Lu2ZrN3 (P-3m1)
functional: r²SCAN
plasma energy (minimum over polarisation directions): 3.31 eV
ωp,mid/ωp,max (principal values): 1
fraction of incident solar radiation absorbed by a flat surface: 48 %
T_vis (daylight, 200 nm thick film): 11 %
−ε1/ε2 at 555 nm: 0.00
555 nm reflectivity: 8 %

N2Nd3S (P-3m1, no. 164)
functional: r²SCAN
plasma energy (minimum over polarisation directions): 1.73 eV
ωp,mid/ωp,max (principal values): 1
fraction of incident solar radiation absorbed by a flat surface: 59 %
T_vis (daylight, 10 nm thick film): 83 %
−ε1/ε2 at 633 nm: 0.00
633 nm reflectivity: 14 %

Te3Zr (P21/m, no. 11)
functional: r²SCAN+D4
plasma energy (minimum over polarisation directions): 0.67 eV
ωp,mid/ωp,max (principal values): 0.45
fraction of incident solar radiation absorbed by a flat surface: 58 %
−ε1/ε2 at 633 nm: 0.00
633 nm reflectivity: 39 %
polarization contrast in reflectance at 633 nm: 28 points

NZr (P63/mmc, no. 194), wavelength: 800, thickness: 10
functional: GGA-PBEsol
plasma energy (minimum over polarisation directions): 3.59 eV
ωp,mid/ωp,max (principal values): 0.48
800 nm reflectivity: 53 %
−ε1/ε2 at 800 nm: 0.00
CIELAB lightness: 65
redness (a*): 2

AlAs2K6 (Ibam, no. 72), wavelength: 555, thickness: 200
functional: r²SCAN
plasma energy (minimum over polarisation directions): 0.93 eV
ωp,mid/ωp,max (principal values): 0.37
555 nm reflectivity: 18 %
−ε1/ε2 at 555 nm: 0.00
CIELAB lightness: 49
redness (a*): 4

Ba9Br16Sn5 (P3m1, no. 156)
functional: r²SCAN
plasma energy (minimum over polarisation directions): 0.00 eV
ωp,mid/ωp,max (principal values): 1
fraction of incident solar radiation absorbed by a flat surface: 64 %
T_vis (daylight, 200 nm thick film): 2 %
−ε1/ε2 at 555 nm: 0.00
555 nm reflectivity: 28 %

ZrBi3N (P2/m), wavelength: 633, thickness: 10
functional: r²SCAN
plasma energy (minimum over polarisation directions): 0.38 eV
ωp,mid/ωp,max (principal values): 0.96
633 nm reflectivity: 76 %
−ε1/ε2 at 633 nm: 0.68
CIELAB lightness: 91
redness (a*): -1

Ag6Al7O12 (P-31m, no. 162)
functional: r²SCAN
plasma energy (minimum over polarisation directions): 0.11 eV
ωp,mid/ωp,max (principal values): 1
fraction of incident solar radiation absorbed by a flat surface: 69 %
T_vis (daylight, 10 nm thick film): 81 %
−ε1/ε2 at 633 nm: 0.00
633 nm reflectivity: 11 %

Ca4RuSi (P4/nmm, no. 129), wavelength: 633, thickness: 10
functional: GGA-PBEsol
plasma energy (minimum over polarisation directions): 2.11 eV
ωp,mid/ωp,max (principal values): 1
633 nm reflectivity: 51 %
−ε1/ε2 at 633 nm: 0.53
CIELAB lightness: 75
redness (a*): -1

O10Sr4V3 (I4/mmm, no. 139)
functional: r²SCAN
plasma energy (minimum over polarisation directions): 0.28 eV
ωp,mid/ωp,max (principal values): 1
fraction of incident solar radiation absorbed by a flat surface: 68 %
T_vis (daylight, 10 nm thick film): 93 %
−ε1/ε2 at 633 nm: 0.00
633 nm reflectivity: 11 %

AlN8Zr6 (Fm-3m, no. 225)
functional: r²SCAN
plasma energy (minimum over polarisation directions): 5.46 eV
ωp,mid/ωp,max (principal values): 1
fraction of incident solar radiation absorbed by a flat surface: 42 %
T_vis (daylight, 200 nm thick film): 15 %
−ε1/ε2 at 555 nm: 0.00
555 nm reflectivity: 10 %

Hf2MgN3 (Immm, no. 71)
functional: r²SCAN
plasma energy (minimum over polarisation directions): 4.58 eV
ωp,mid/ωp,max (principal values): 0.88
fraction of incident solar radiation absorbed by a flat surface: 44 %
T_vis (daylight, 10 nm thick film): 76 %
−ε1/ε2 at 633 nm: 0.00
633 nm reflectivity: 39 %

I2LaSe4Sr2Y2 (I4mm, no. 107)
functional: r²SCAN+rVV10
plasma energy (minimum over polarisation directions): 0.08 eV
ωp,mid/ωp,max (principal values): 1
fraction of incident solar radiation absorbed by a flat surface: 59 %
T_vis (daylight, 200 nm thick film): 12 %
−ε1/ε2 at 555 nm: 0.00
555 nm reflectivity: 6 %

CCo2I3N4Ti10 (P-4m2, no. 115), wavelength: 555, thickness: 200
functional: r²SCAN
plasma energy (minimum over polarisation directions): 0.00 eV
ωp,mid/ωp,max (principal values): 1
555 nm reflectivity: 30 %
−ε1/ε2 at 555 nm: 0.00
CIELAB lightness: 62
redness (a*): 6

ClHfK2Te2 (P-3m1, no. 164), wavelength: 555, thickness: 200
functional: GGA-PBEsol
plasma energy (minimum over polarisation directions): 0.16 eV
ωp,mid/ωp,max (principal values): 1
energy width ΔE of the transparent range above the lowest plasmon resonance: 0.00 eV
555 nm reflectivity: 16 %
−ε1/ε2 at 555 nm: 0.00
CIELAB lightness: 49

Na4Li8Sn3Sb (I4/mmm)
functional: r²SCAN
plasma energy (minimum over polarisation directions): 3.09 eV
ωp,mid/ωp,max (principal values): 1
fraction of incident solar radiation absorbed by a flat surface: 52 %
T_vis (daylight, 10 nm thick film): 84 %
−ε1/ε2 at 633 nm: 0.00
633 nm reflectivity: 6 %